Simulation summary

LDA predicts that PbGeAs2 (I-42d) has a formation energy of 0.13 eV per atom.
r²SCAN gives trigonal Zn₇CdO₈ (P3m1) a formation energy of -1.58 eV per atom.
LDA predicts that tetragonal La₂Mg₂Sb₂O (I4/mmm) has a formation energy of -1.50 eV per atom.
HSE06 gives orthorhombic Bi₃Sc₄S (Cmmm) a formation energy of -1.06 eV per atom.
PBEsol predicts that orthorhombic ZrMnLiS₄ (Imma) has a formation energy of -1.17 eV per atom.
r²SCAN predicts that trigonal Co₄NbTa (P-3m1) has a formation energy of -0.10 eV per atom.
r²SCAN+D3(BJ) gives Si3H10Cl2N2O4 (P-1) (remark: doubtful: it includes the strain energy of another functional's geometry) a formation energy of -0.18 eV per atom.
N12 gives monoclinic RhCs₄O₄ (C2/m) (remark: doubtful: it includes the strain energy of another functional's geometry) a formation energy of -1.01 eV per atom.
HSE06 predicts that trigonal InCuSc₂O₅ (P3m1) (remark: doubtful: it includes the strain energy of another functional's geometry) has a formation energy of -2.36 eV per atom.
PBEsol gives ScPd2Sb (Fm-3m) a formation energy of -0.85 eV per atom.
PET-OMAD-S (machine-learned potential) gives In2AlNSb2 (F222) a formation energy of 0.30 eV per atom.
r²SCAN gives tetragonal CoZrGe₂ (P4/nmm) a formation energy of -0.52 eV per atom.
r²SCAN+rVV10 predicts that monoclinic CuCo₂Zr₂ (C2/c) (remark: doubtful: it includes the strain energy of another functional's geometry) has a formation energy of -0.15 eV per atom.
PBEsol predicts that monoclinic NbTi₂CrN₄ (C2/m) has a formation energy of -1.40 eV per atom.
r²SCAN predicts that Ga2Al4N3As3 (P3m1) has a formation energy of -0.51 eV per atom.
In the lab, Sb2Se3 (Pnma) shows a formation enthalpy of -127.7 kJ/mol, or -0.2647 eV/atom (298 K). r²SCAN+rVV10 predicts that rhombohedral Sb₂Se₃ (R-3c) (remark: doubtful: it includes the strain energy of another functional's geometry) has a formation energy of -0.17 eV per atom.
r²SCAN gives triclinic HgAg₂SiSeTe₃ (P1) a formation energy of -0.12 eV per atom.
r²SCAN predicts that TaTi3C4 (Pm-3m) has a formation energy of -1.03 eV per atom.
PBEsol+D3(BJ) predicts that triclinic Ba₂OHI (P-1) (ordered, space group P-1, 43% unlike pairs) (remark: doubtful: it includes the strain energy of another functional's geometry) has a formation energy of -2.12 eV per atom.
HSE06 predicts that orthorhombic HgCaBaAs₂ (Cmc2₁) has a formation energy of -1.06 eV per atom.
r²SCAN predicts that orthorhombic TlMoO₄ (Cmmm) has a formation energy of -1.52 eV per atom.
PET-MAD-S 1.6 (machine-learned potential) predicts that BeK2SiTeSe3 (P1) has a formation energy of -0.96 eV per atom.
HSE06 predicts that Zr6FeMg5 (Immm) (remark: doubtful: it includes the strain energy of another functional's geometry) has a formation energy of 0.18 eV per atom.
r²SCAN predicts that trigonal TaPb₅Sb₃O₁₅ (P3m1) has a formation energy of -1.70 eV per atom.